{"compound": "InZn2N", "space_group": "No. 194", "method": "r2SCAN meta-GGA", "energy of formation [eV/atom]": 0.2}
{"compound": "Sn2Ir2Zn", "space_group": "No. 164", "method": "DFT (PBEsol)", "energy of formation [eV/atom]": -0.2}
{"compound": "CaYPt4In2", "space_group": "P-6m2", "method": "N12", "energy of formation [eV/atom]": -0.8}
{"compound": "NaC2O2", "space_group": "No. 12", "method": "AM05", "remark": "doubtful", "energy of formation [eV/atom]": -1.0}
{"compound": "Sn4AuAg", "space_group": "No. 123", "method": "r2SCAN+SOC", "energy of formation [eV/atom]": 0.0}
{"compound": "AlLaPAs", "space_group": "No. 160", "method": "HSE06 hybrid DFT", "energy of formation [eV/atom]": -0.8}
{"compound": "NiIrScMg", "space_group": "No. 216", "method": "revTPSS", "remark": "doubtful: it includes the strain energy of another functional's geometry", "energy of formation [eV/atom]": -0.5}
{"compound": "Ag4CdCaS4", "space_group": "No. 12", "method": "SCAN", "remark": "doubtful: it includes the strain energy of another functional's geometry", "energy of formation [eV/atom]": -0.6}
{"compound": "TaY3S7", "space_group": "No. 63", "method": "r2SCAN meta-GGA", "energy of formation [eV/atom]": -1.9}
{"compound": "CaLaPt2As2", "space_group": "P-3m1", "method": "HSE06 hybrid DFT", "energy of formation [eV/atom]": -1.3}
{"compound": "Pt3Mo", "space_group": "No. 59", "method": "AM05", "remark": "doubtful: it includes the strain energy of another functional's geometry", "energy of formation [eV/atom]": -0.3}
{"compound": "alpha-ThSi2-type lanthanum digermanide", "method": "HSE06 hybrid DFT", "energy of formation [eV/atom]": -0.7}